Calculated properties

| Formula | Symmetry | Case | experimental value | Functional | Remark | E_surf [J/m2] |
|---|---|---|---|---|---|---|
| Ca6Pd2Ge | P-62m | (10-10) surface, 13.4 Å film | - | r²SCAN+SOC | doubtful: it includes the strain energy of another functional's geometry | 0.58 |
| tetragonal Mg2Ru2P (100) | P4/mbm, no. 127 | t_film = 6.0 Å | - | hybrid DFT (HSE06) | doubtful: it includes the strain energy of another functional's geometry | 1.89 |
| tetragonal Sc5SiTe4 (100) | I4/m, no. 87 | t_film = 18.2 Å | - | hybrid DFT (HSE06) | doubtful: it includes the strain energy of another functional's geometry | 0.82 |
| trigonal MgCd2Se2Te (11-20) | P3m1, no. 156 | t_film = 6.6 Å | - | PET-OMAD-S (machine-learned potential) | - | 0.35 |
| monoclinic PdAg4Sn (010) | C2/m, no. 12 | t_film = 8.5 Å | - | DFT (r2SCAN) | - | 0.93 |
| RbMgCrF6 | P312 | (11-20) surface, 5.2 Å film | - | SevenNet-0 (machine-learned potential) | - | 0.54 |
| rhombohedral Pt3Cu (10-10) | R-3m, no. 166 | t_film = 6.3 Å | - | hybrid DFT (HSE06) | doubtful: it includes the strain energy of another functional's geometry | 1.90 |
| MoPd3 | R-3m | (11-20) surface, 5.5 Å film | - | PET-OMat-S (machine-learned potential) | - | 1.73 |
| Y2CuO4 | Cmce | (110) surface, 12.3 Å film | - | SevenNet-l3i5 (machine-learned potential) | - | 1.36 |
| monoclinic Ta9Nb2 (110) | C2/m, no. 12 | t_film = 8.9 Å | - | HSE12 | doubtful: it includes the strain energy of another functional's geometry | 2.81 |
| monoclinic Sc2VC2 (010) | C2/c, no. 15 | t_film = 9.7 Å | - | DFT (r2SCAN) | - | 2.21 |
| Au3GeSb | P-1 | (010) surface, 6.2 Å film | - | vdW-DF2 | doubtful: it includes the strain energy of another functional's geometry | 0.29 |
| monoclinic ordered MgGe0.5Si0.5O3 (010) | P21/c, no. 14 | t_film = 7.6 Å | - | HISS | doubtful: it includes the strain energy of another functional's geometry | 1.56 |
| Y2RhZn6 | P-3m1 | (11-20) surface, 11.1 Å film | - | DFT (r2SCAN) | - | 1.31 |
| orthorhombic magnesium tin nitride (100) | - | t_film = 14.8 Å | - | hybrid DFT (HSE06) | - | 1.77 |
| tetragonal La2Pd4P3 (100) | I-4m2, no. 119 | t_film = 8.3 Å | - | hybrid DFT (HSE06) | doubtful: it includes the strain energy of another functional's geometry | 1.35 |
| orthorhombic CaMg5Ag2 (010) | Immm, no. 71 | t_film = 4.3 Å | - | r²SCAN+D3(BJ)-ATM | - | 0.93 |
| tetragonal FeAlGe (001) | P4/nmm, no. 129 | t_film = 10.9 Å | - | DFT (r2SCAN) | - | 1.49 |
| rhombohedral PtPd2Te6 (10-10) | R-3, no. 148 | t_film = 8.1 Å | - | hybrid DFT (HSE06) | doubtful: it includes the strain energy of another functional's geometry | 0.64 |
| rutile-type silicon(IV) oxide (100) | - | t_film = 8.4 Å | SiO2 (phase not stated): mean surface energy = 0.287 J/m² | non-SCC DFTB (tight binding) | - | 0.87 |
| tetragonal Ti4AuZn (110) | P4/mmm, no. 123 | t_film = 8.5 Å | - | DFT (r2SCAN) | - | 2.09 |
| Hf2TlC MAX phase (10-10) | - | t_film = 11.5 Å | - | hybrid DFT (HSE06) | doubtful: it includes the strain energy of another functional's geometry | 2.46 |
| orthorhombic ZnVO3 (100) | Pnma, no. 62 | t_film = 5.1 Å | - | MACE-MPA-0 (machine-learned potential) | - | 0.71 |
| ScIn2AlN4 | R3m | (11-20) surface, 6.3 Å film | - | DFT (r2SCAN) | - | 1.97 |